Computed values

Task: estimate the a collision-limit estimate on r²SCAN-D4//PBE0-D3(BJ) result for the gas-phase reaction InMe2(NHMe) → InMe2 + NHMe (remark: not checked against measurements).
Answer: common logarithm of an upper bound on the high-pressure-limit rate constant in s⁻¹ at 200 °C -10.0, common logarithm of an upper bound on the high-pressure-limit rate constant in s⁻¹ at 300 °C -5.0 and common logarithm of an upper bound on the high-pressure-limit rate constant in s⁻¹ at 400 °C -1.4

Q: What does PBEsol give for wurtzite GaN with Sc on 37.5% of the cation sites (stress-free, one quasi-random Ga30Sc18N48 cell, uniform polarization reversal through the layered hexagonal structure) (remark: not checked against measurements)?
A: The ferroelectric switching energy barrier is 148.9 meV per formula unit and the energy difference between the reversed and initial states at fixed dopant positions is -0.7 meV per formula unit.

Q: What does r2SCAN give for a Ni atom occupying an Al lattice site in sapphire (alumina) (in the q = +1 charge state)?
A: The on-site IFC of Ni (softest axis) is 34.2 eV/Å², the on-site force constant of Ni along the intermediate principal axis is 36.1 eV/Å² and the on-site spring constant k_max of nickel in the direction of greatest stiffness is 36.1 eV/Å².

Task: estimate the RPBE on rev-vdW-DF2 geometries result for Ta (single atom) / free-standing pristine 1L 1H-NbS₂ (remark: not checked against measurements).
Answer: cross-layer diffusion barrier starting at the landing site 2.00 eV

Q: What does a mean-field microkinetic model on r²SCAN+rVV10//rev-vdW-DF2 (worse than guessing on published processes) give for thermal ALD of Al3Sc on Al/Sc-terminated Al3Sc(111) from Sc(N(CH3)2)3, then AlCl3, then H2 (doses: 10 Pa for 2 s then 100 Pa for 10 s then 100 Pa for 10 s, with 5 s purges) (remark: this model missed its lab check; growth from the precursor alone may be false; the model has no sink for the precursor's carbon, so any that stays limits growth; saturation is unsure, as dense layers rebuild the surface; no growth of Al3Sc, with solid C favoured; that may be false, as this functional puts deposition too far uphill; not yet steady)?
A: The net Al deposition per ALD cycle at 300 °C is 0.00 atoms/nm² and the net Sc deposition per ALD cycle at 300 °C is 0.00 atoms/nm².

Q: What does r²SCAN ΔSCF on r²SCAN+rVV10 geometries give for a Hf atom (bonded to 4 Cl, and to 3 Al of the surface) of intact adsorbed HfCl4 on adsorbate-free Al(111) (surface coverage 0.91 nm⁻²) (remark: its lab check passed, but had no case like this; its calibration, in a metal, may not carry over; less sure for a transition metal in a compound)?
A: The Hf 4f7/2 XPS peak position on a Fermi-referenced binding-energy scale calibrated with one measured line is 15.90 eV.

Task: estimate the DD-RSH-CAM result for a Bi atom occupying a La lattice site in cubic lanthanum oxide (lattice site of multiplicity 8 and Wyckoff letter a, bonded to 6 O, bond lengths averaging 2.45 Å).
Answer: nearest-neighbour Bi–O distance, charge state +2 2.12 Å, off-center displacement of Bi (charge state +2) 0.00 Å, nearest-neighbour Bi–O distance, charge state 0 2.39 Å, off-center displacement of Bi (charge state 0) 0.01 Å, nearest-neighbour Bi–O distance, charge state -2 2.35 Å and off-center displacement of Bi (charge state -2) 0.87 Å

Task: estimate the PBEsol result for the band of the Ge-Cl stretch of Cl bonded to Ge (one mode per cell) at the reacting site after the step SiH3Cl(g) → SiH3* + Cl* (at the two atoms of one dimer (bare Ge and bare Ge)) on otherwise H-covered Si(001)-2×1 (2.4 nm² cell) (remark: not checked against measurements; the product may have lower forms).
Answer: out-of-plane IR intensity per cell 12 km/mol

Q: What does PBEsol ΔSCF on r²SCAN+rVV10 geometries give for a surface Ru atom (bonded to H, O and 9 Ru, and to C of the adsorbate; 1.1 Å below the adsorbate-free surface's top heavy atom) beside the adsorbed product of the step Ru(EtCp)2 → C14H17Ru* + H* (Ru(EtCp)2 dissociates at a C-H bond of an ethyl's CH3) on Ru(0001)-p(2×2)-O (θ = 1/4, hcp sites) (surface coverage 0.99 nm⁻²) (remark: its lab check passed, but had no case like this; the product may have lower forms)?
A: The Ru 3d5/2 XPS peak position on a Fermi-referenced binding-energy scale calibrated with one measured line is 280.14 eV and the XPS chemical shift of Ru 3d5/2 from the substrate component is 0.15 eV.

Q: What does HISS give for near-interfacial V_O defect containing 2 added H atoms, a-Al₂O₃ on a-InGaZnO₄ (depth in a-InGaZnO₄ = 0.7 Å, relative to interface 2) (remark: one site in one model; the glass itself may hold the carrier; the passivant doesn't stay bonded at the defect; an unsure charge correction; its depth differs with its charge; the same calculation in HSE06 missed its lab check)?
A: The ε(+4/+2) − E_VBM, a-InGaZnO₄ is 3.38 eV.

Task: estimate the r2SCAN result for Si substituting for Ir at the Σ3 (112)[11̄0] symmetric tilt grain boundary in IrAl with the CsCl structure (solute replacing Ir at 1.4 Å from the GB plane, coverage of 1 atom per 0.88 nm²) (remark: not checked against measurements).
Answer: energy change on moving the solute from a substitutional site in bulk IrAl to the segregation site -1.14 eV

Q: What does PBEsol on r²SCAN geometries give for Cu interstitial in a-Ta₄N₅ (largest-void insertion with ionic relaxation, mean of the per-site values) (remark: the same calculation in r2SCAN missed its lab check; a learned potential made the glass; the glass settled further at some sites; single hops understate the barrier to diffusion)?
A: The minimum single-hop barrier is 1.14 eV and the E_sol(TS) of the lowest-barrier hop, ref. bulk Cu is 1.91 eV.

Q: What does transition-state theory on RPBE//r²SCAN+rVV10 give for the reaction O-H* + MoCl5 → O-MoCl4* + HCl (first ligand exchange) on α-cristobalite SiO₂(101) with single silanols (one OH per surface Si) at 4.9 per nm² (periodic surface cell, 1.63 nm²) (remark: r2SCAN+rVV10 missed its lab check on barriers)?
A: The log10 r (r in s⁻¹ per free site), from the gas phase at 1 Torr and 100 °C is -15.6, the log10 r (r in s⁻¹ per free site), from the gas phase at 1 Torr and 200 °C is -12.5, the log10 r (r in s⁻¹ per free site), from the gas phase at 1 Torr and 300 °C is -10.5 and the log10 r (r in s⁻¹ per free site), from the gas phase at 1 Torr and 400 °C is -9.1.

Q: What does HSE06 on r²SCAN geometries give for a Ga atom (bonded to 5 O at 1.82 to 2.19 Å) in amorphous In-Ga oxide (In:Ga = 2:1) (defect-free, quenched sample 1) (remark: such values missed their lab check; a learned potential made the glass)?
A: The C_Q (e²qQ/h) of ⁷¹Ga is 25.2 MHz.

Q: What does LDA on r²SCAN+rVV10 geometries give for S dopant on the O site at the 180° (010) domain wall in orthorhombic Pca2_1 Hf₀.₅Zr₀.₅O₂ (tetragonal distortion in antiphase across a Pbca-like boundary, polar layers not offset, cation planes alternating along the c axis, net charge 0, defect at nonpolar parent coordinates (0.25, 0.75, 0.25), O site of coordination number 3, 53 Å² of boundary per defect, boundary motion with O traversing the cation plane) (remark: not checked against measurements)?
A: The domain-wall step barrier through the defect, easier direction is 0.659 eV, the energy barrier for the domain wall to step through the defect in the harder direction is 0.693 eV, the overall migration barrier of the domain wall past the defect in the easier direction is 0.825 eV, the Ea for domain-wall motion past the defect (overall, hard direction) is 0.826 eV and the Eb of the pristine domain wall (same wall area) is 0.766 eV.

Q: What does r²SCAN+rVV10 give for the reaction GaCl(g) → GaCl* (adsorption of a growth species) on 2×2 Ga adatom structure of clean GaN(0001) (periodic surface cell, 1.05 nm²) (remark: not checked against measurements)?
A: The adsorption energy E_ads (negative if bound) is -1.98 eV.

Task: estimate the B2GP-PLYP-D3(BJ)//ωB97X-D3(BJ) result for vapor-phase CrO₂(OH) splitting into neutral CrO₂ and OH fragments (remark: not checked against measurements; the double hybrid and the other functionals disagree; spin-contaminated).
Answer: BDE(0 K) 2.68 eV

Q: What does ωB97M-V/SMD//B3LYP-D4 with no outer waters give for the aqueous species CrF₄(H₂O)₂⁻ (spin-3/2 octahedral complex)?
A: The HOMO energy level (E_HOMO) is -9.803 eV, the LUMO eigenvalue (state may have diffuse character) is 0.754 eV, the implicit solvation energy is -385.2 kJ/mol and the total dipole moment (COM origin) is 12.99 D.

Q: What does HSE06 on r²SCAN geometries give for sulfur replacing oxygen at the prismatic stacking fault on the (112̄0) plane in zinc oxide (P6₃mc, hexagonal) (R = 1/2[11̄01], q = 0) (remark: not checked against measurements)?
A: The segregation energy at the site closest to the fault plane (negative = bound) is -0.127 eV.

Task: estimate the TASK result for an O vacancy near the interface of amorphous SiO2 on amorphous InGaZnO4 (1.2 Å into the amorphous InGaZnO4 from interface 2, at a site bonded to 3 In) (remark: one site in one model; a metastable level in HSE06; includes a wider rearrangement of the stack; not converged with the cell's size; a lower structure may be missing; the same calculation in HSE06 missed its lab check).
Answer: ε(+2/+1) − E_VBM, a-InGaZnO₄ 1.02 eV

Task: estimate the rev-vdW-DF2//r²SCAN+rVV10 result for trichloro(cyclopentadienyl)hafnium adsorbed on a full inhibitor layer of acetic acid (bound by AcOH → C2H3O2* + ½ H2; 7.4 per nm²), less one molecule per cell, on clean tungsten (110) surface (simulation cell cross-section 1.48 nm²) (remark: not checked against measurements; a better pose may have been missed).
Answer: molecular ΔE_ads (negative for binding) -0.35 eV

Q: What does DD-RSH-CAM give for a Sb atom occupying an Al lattice site in rhombohedral aluminum fluoride?
A: The nearest-neighbour Sb–F distance, charge state +2 is 1.83 Å, the off-center displacement of Sb (charge state +2) is 0.01 Å, the nearest-neighbour Sb–F distance, charge state 0 is 2.06 Å, the off-center displacement of Sb (charge state 0) is 0.11 Å, the nearest-neighbour Sb–F distance, charge state -2 is 1.99 Å and the off-center displacement of Sb (charge state -2) is 0.97 Å.

Q: What does a mean-field microkinetic model on optB88-vdW//rev-vdW-DF2 (worse than guessing on published processes) give for thermal ALD of RhSi on Si-terminated MnP-type RhSi(011) (axes b < a < c) from Rh(C2H4)2Cp, then SiH4 (doses: 10 Pa for 2 s then 100 Pa for 10 s, with 5 s purges) (remark: this model missed its lab check; the model has no sink for the precursor's carbon, so any that stays limits growth)?
A: The low-temperature edge of the ALD window for temperatures scanned from 50 to 400 °C is 400 °C.

Q: What does rev-vdW-DF2 give for CHCHCHCHCHC* → CHCHCCHCHC* + H* on Co(0001)?
A: The C-H bond length in the transition state (breaking bond) is 1.57 Å, the magnitude of the imaginary vibrational wavenumber at the saddle point, slab kept rigid is 868 cm^-1, the q_Bader(ads) at the TS is -1.33 e and the ZPE correction to the forward barrier is -0.18 eV.

Q: What does ωB97M-V//PBE0-D3(BJ) give for gaseous Pd(acnac)2 (acnac: 4-methylamino-3-penten-2-onato)?
A: The ground-state spin multiplicity (2S+1) is 1.

Q: What does LC-ωPBE-D3(BJ)/SMD//B3LYP-D4 give for the aqueous cleavage of the Si-O bond of SiH2(OSiH3)-OSiH3 (a cluster model of hydrogen silsesquioxane) by H3PO4 (3 further explicit waters, etchant at 1 mol/L, associative path) (remark: this method missed its lab check; the change with temperature is unreliable)?
A: The log10 of the pseudo-first-order Eyring rate constant per bond in s⁻¹ at 80 °C and 1 mol/L etchant is 1.2 and the log10 of the pseudo-first-order Eyring rate constant per bond in s⁻¹ at 160 °C and 1 mol/L etchant is 1.4.

Task: estimate the DD-RSH-CAM result for a C atom occupying an Al lattice site in w-aluminum nitride (remark: this method missed its lab check).
Answer: highest thermodynamically stable charge state 1 e and lowest stable charge state -1 e

Task: estimate the r²SCAN+rVV10 result for a C atom (in C6H19N2Si, which has no bond to the surface; bonded to 3 H and N; C-N 1.46 Å) of reacted SiMe2(NMe2)2 (turned into C6H19N2Si (with H from the slab, with no bond to the surface)) on hydroxylated anatase TiO2(001), with 4.7 terminal OH per nm² (coverage 0.78 per nm²) (remark: the real surface's full reconstruction is left out; other products may be lower).
Answer: shortest C–H bond length 1.09 Å, length of the longest carbon–hydrogen bond 1.10 Å and z − z(top heavy atom of the adsorbate-free surface) 1.8 Å

Task: estimate the HSE06+rVV10 on r²SCAN+rVV10 geometries result for individual Pb atom on substrate-free graphene with an isolated C monovacancy (remark: not checked against measurements).
Answer: cross-layer diffusion barrier starting at the landing site 5.53 eV

Q: What does r2SCAN give for the silicon vacancy on the Sc/Si-terminated (001) face of ScSi in the CrB structure (ideal bulk termination) (remark: not checked against measurements; may include the magnetism of the slab's underside; uses lower magnetic states in which it wasn't relaxed)?
A: The effective formation energy for the stoichiometric composition of the bulk at 300 °C, relative to that bulk is 0.76 eV.

Q: What does LAK on r²SCAN geometries give for a Ga atom (bonded to 4 O at 1.84 to 1.86 Å) in In-Ga-Zn oxide (amorphous, 4:2:3 metal atomic ratio) (quenched structure 6, no defects) (remark: such values missed their lab check; a learned potential made the glass)?
A: The C_Q (e²qQ/h) of ⁷¹Ga is 16.2 MHz.

Q: What does RPBE give for lithium tantalate (R3c, rhombohedral) (LiNbO₃ structure, sheared on the (011̄2) plane in the [01̄11] direction, all other stresses zero)?
A: The true stress in shear at 14% strain is 8.17 GPa.